{"compound": "HfZrAs", "space_group": "P-62m", "method": "r2SCAN", "calculated band-gap energy (incl. SOC) [eV]": 0.00}
{"compound": "LiAl2(OH)6Br", "space_group": "P63/mcm", "method": "HSE06", "calculated band-gap energy (incl. SOC) [eV]": 5.77}
{"compound": "Ta4AuC2As", "space_group": "P-6m2", "method": "r2SCAN", "calculated band-gap energy (incl. SOC) [eV]": 0.00}
{"compound": "Hf8FeZn2", "space_group": "C2/m", "method": "r2SCAN", "calculated band-gap energy (incl. SOC) [eV]": 0.00}